Simulation summary

* cubic BaS(100)/orthorhombic BaSiO$_3$(001) junction: r2SCAN+rVV10 with HSE06 band edges hole barrier from BaS into BaSiO$_3$ 2.33 eV, electron barrier from BaSiO$_3$ into BaS -1.07 eV